* trigonal WSnS4 (P-3m1, No. 164), neutral sulfur antisite on the tungsten site (S_W), 48-atom simulation cell, with respect to the elemental phases: rev-vdW-DF2 (remark: doubtful: it includes the strain energy of another functional's geometry) E_form 5.31 eV
* In6AlAs4Sb3 (R3m), neutral Sb vacancy (next to 1 Al and 3 In), 42-atom cell, from the pure elements: r²SCAN (remark: doubtful) E_form 2.34 eV